Computed values

r²SCAN predicts that Nd<sub>4</sub>O<sub>4</sub>Se<sub>3</sub> in Amm2 has a strongest Raman line of 215 cm-1, a strongest Raman line percent of area of 76, a strongest Raman line efficiency of 160000 ×10⁻⁹ per cm per sr, a total Raman efficiency of 220000 ×10⁻⁹ per cm per sr and a mean electronic permittivity of 7.30.
r2SCAN+rVV10 and r2SCAN predicts that La<sub>3</sub>Au<sub>3</sub>Sb<sub>4</sub> (lanthanum gold antimonide) in I-43d has a strongest Raman line of 135 cm-1, a strongest Raman line percent of area of 30, a strongest Raman line efficiency of 40000 ×10⁻⁹ per cm per sr, a total Raman efficiency of 140000 ×10⁻⁹ per cm per sr and a mean electronic permittivity of 22.52.